a-InGaZnO₄, O atom (bonded to 4 Zn; 3.64 Å from the defect) at interstitial H (charge -1; as H on metal; nearest metals Zn at 1.8 Å, In at 1.8 Å, In at 2.6 Å, In at 3.2 Å and Ga at 3.3 Å) by r²SCAN (remark: such values missed their lab check; a learned potential made the glass; usually not the lowest form at this charge; includes a lasting rearrangement of the glass) → ¹⁷O C_Q 3.04 MHz, electric-field-gradient (EFG) asymmetry η 0.39